r²SCAN+rVV10 run on FeVO3 (R-3, #148) finished: average potential for lithium uptake down to 0.05 V = 1.18 V, capacity for lithium uptake on discharge to 0.05 V = 1039 mAh/g, volume change on Li uptake down to 0.05 V = 94 %
r²SCAN+rVV10 run on wulfenite (PbMoO4), metal: Li, role: anode finished: average potential for lithium uptake down to 0.05 V = 1.17 V, capacity for lithium uptake on discharge to 0.05 V = 858 mAh/g, volume change on Li uptake down to 0.05 V = 129 %
r²SCAN+rVV10 run on Sc2ZrS4 (Cmmm, #65) finished: average potential for lithium uptake down to 0.05 V = 0.41 V, capacity for lithium uptake on discharge to 0.05 V = 693 mAh/g, volume change on Li uptake down to 0.05 V = 85 %